With PBEsol, we obtain for the point defect Al(Mg) in rhombohedral ordered Mg0.5Zn0.5O [R3m, No. 160] (14.3% Al) a lattice constant a of 3.234 Å, a lattice constant c of 15.68 Å, a mean distance between the dopant and its 4 nearest neighbours of 1.800 Å and a per-atom volume change ΔV/V0 of 0.046 %.
With PBEsol, we obtain for a sheet of HfPtSe4 a lattice constant a of 3.711 Å, a lattice parameter b of 12.26 Å, a nearest-neighbor distance averaged over all atoms of 2.558 Å, a vertical distance between the top and bottom atoms of 3.388 Å and an average distance from Se to its 3 nearest neighbors of 2.585 Å.